Simulation summary

Within r2SCAN-D4//ωB97X-D3(BJ), the gas-phase ion-pair formation e⁻ + RuO2F2 → RuO2F⁺ + F⁻ + e⁻ (remark: not checked against measurements; the double hybrid and the other functionals disagree; a ground state's spin is unsure) is found to have a thermochemical threshold energy at 0 K of 10.67 eV.
Within ωB97M-V//ωB97X-D3(BJ), the gas-phase dissociative electron attachment e⁻ + MnO2F → MnO2⁻ + F (remark: not checked against measurements; unsure, as CCSD(T) disagrees; a ground state's spin is unsure) is found to have a thermochemical threshold energy at 0 K of 1.72 eV.
the gas-phase DEA reaction SO(OH)₂ + e⁻ → S(OH)₂ + O⁻ (parent molecule: sulfurous acid) was studied in r2SCAN-D4//ωB97X-D3(BJ) (remark: not checked against measurements), where its thermochemical threshold energy at 0 K equals 3.62 eV.
the gas-phase dissociative ionization e⁻ + TeMe(NCO) → TeMe + NCO⁺ + 2 e⁻ was studied in PBE0-D3(BJ)//ωB97X-D3(BJ) (remark: not checked against measurements), where its thermochemical threshold energy at 0 K equals 14.29 eV.
Within B2GP-PLYP-D3(BJ)//ωB97X-D3(BJ), the gas-phase ion-pair formation e⁻ + ZnMe(SH) → ZnMe⁺ + SH⁻ + e⁻ (remark: not checked against measurements) is found to have a thermochemical threshold energy at 0 K of 8.70 eV.
Within CCSD(T)//ωB97X-D3(BJ), the gas-phase dissociative ionization e⁻ + SiClBr → SiBr + Cl⁺ + 2 e⁻ (remark: not checked against measurements) is found to have a thermochemical threshold energy at 0 K of 17.24 eV.
the gas-phase electron-impact dissociative ionization GeH₂(C₂H₄) + e⁻ → GeH₂⁺ (weakly bound complex) + C₂H₄ + 2e⁻ was studied in CCSD(T)//ωB97X-D3(BJ) (remark: not checked against measurements), where its thermochemical threshold energy at 0 K equals 9.59 eV.
dissociative ionization of gaseous Hf(OH)₂ by electron impact to give Hf(OH) + OH⁺ + 2 e⁻ was studied in CCSD(T)//ωB97X-D3(BJ) (remark: not checked against measurements), where its thermochemical threshold energy at 0 K equals 18.60 eV.
Within PBE0-D3(BJ)//ωB97X-D3(BJ), the gas-phase dissociative electron attachment e⁻ + Mo(SiMe3)F5 → Mo(SiMe3)F4 + F⁻ (remark: not checked against measurements; the neutral has a lower form) is found to have a thermochemical threshold energy at 0 K of 0.34 eV.
Within r2SCAN-D4//ωB97X-D3(BJ), the gas-phase dissociative electron attachment e⁻ + SiCl(OMe) → SiCl⁻ + OCH3 (remark: not checked against measurements) is found to have a thermochemical threshold energy at 0 K of 3.18 eV.
the gas-phase dissociative ionization e⁻ + InMe(CF3) → In(CF3)⁺ + CH3 + 2 e⁻ was studied in ωB97M-V//ωB97X-D3(BJ) (remark: not checked against measurements), where its thermochemical threshold energy at 0 K equals 9.08 eV.
the gas-phase electron-impact dissociative ionization MgI₂ + e⁻ → I⁺ + MgI + 2e⁻ was studied in CCSD(T)//ωB97X-D3(BJ) (remark: not checked against measurements), where its thermochemical threshold energy at 0 K equals 13.61 eV.
Within ωB97M-V//ωB97X-D3(BJ), the gas-phase electron-impact dissociative ionization ZnBrI + e⁻ → I⁺ + ZnBr + 2e⁻ (remark: not checked against measurements) is found to have a thermochemical threshold energy at 0 K of 13.49 eV.
Within r2SCAN-D4//ωB97X-D3(BJ), the gas-phase electron-impact dissociative ionization MnBr(CO)₂ + e⁻ → Br⁺ + Mn(CO)₂ + 2e⁻ (remark: not checked against measurements) is found to have a thermochemical threshold energy at 0 K of 15.07 eV.
the gas-phase dissociative electron attachment e⁻ + Al(CH2tBu)Cl2 → AlCl2 + CH2tBu⁻ was studied in ωB97M-V//ωB97X-D3(BJ) (remark: not checked against measurements), where its thermochemical threshold energy at 0 K equals 3.43 eV.
Within r2SCAN-D4//ωB97X-D3(BJ), GaFI⁺ formation from gas-phase GaF₂I (e⁻ + GaF₂I → GaFI⁺ + F + 2e⁻) (remark: not checked against measurements) is found to have a thermochemical threshold energy at 0 K of 13.26 eV.